r²SCAN on HSE06 geometries predicts that a complex of a missing oxygen atom and a nitrogen atom occupying an oxygen lattice site (V$_{\mathrm{O}}$–N$_{\mathrm{O}}$) in baddeleyite (ZrO$_2$) (charge 0, spin 1/2, on the O site with 4 Zr at a mean 2.21 Å and the O site with 3 Zr at a mean 2.09 Å, about C1 symmetry, nucleus: Zr with 5 O at 2.06 to 2.29 Å and 1 N at 2.09 Å, 3.48 Å from the atom with the most spin) (remark: hardly checked against measurements for such a metal; much of the isotropic part may be the PAW potential's error; the isotropic part is numerically unsure by about 3 MHz; the orbital term is left out, and may be large; the isotropic part lacks core polarization; in a test radical the isotropic part was over 25% off the all-electron value) has an isotropic hyperfine parameter a for zirconium-91 of -16.6 MHz. HSE06 gives a complex of a hydrogen interstitial and a hydrogen interstitial (H$_{\mathrm{i}}$–H$_{\mathrm{i}}$) in HfZrO$_4$ (space group Pc) (polar orthorhombic phase, Hf and Zr in alternate (001) planes, charge -1, spin 1/2, about C1 symmetry, nucleus: Zr with 7 O at 2.06 to 2.33 Å and 1 H at 2.22 Å, 3.71 Å from the atom with the most spin) (remark: hardly checked against measurements for such a metal; this charge is never the stable one; much of the isotropic part may be the PAW potential's error; the isotropic part is numerically unsure by about 3 MHz; the orbital term is left out, and may be large; the isotropic part lacks core polarization) an isotropic hyperfine parameter a for zirconium-91 of 12.3 MHz.